r²SCAN+rVV10 predicts that PdCo₂La₆ (P3̄1m, no. 162) has a net magnetic moment μ of 0.0 μ_B/atom.
r2SCAN gives Ru₂MnMgC (P4/mmm, no. 123) a net magnetic moment μ of 0.0 μ_B/atom.
r²SCAN+rVV10 predicts that YbSe4Cl6 (P-1) has a net magnetic moment μ of 0.0 μ_B/atom.
r2SCAN predicts that Pt₇MnCa₂P₃ (I4̄m2, no. 119) has a net magnetic moment μ of 0.4 μ_B/atom.
r2SCAN gives Hf2MoIr (Fm-3m) a net magnetic moment μ of 0.1 μ_B/atom.
r²SCAN+U gives TiCr₂KO₈ (C2/m, no. 12) a net magnetic moment μ of 0.1 μ_B/atom.
r2SCAN gives ZnPd₆Mn₅ (Immm, no. 71) a net magnetic moment μ of 0.0 μ_B/atom.
r2SCAN gives K2Np3O8(SeO3)2 (P-1) a net magnetic moment μ of 0.0 μ_B/atom.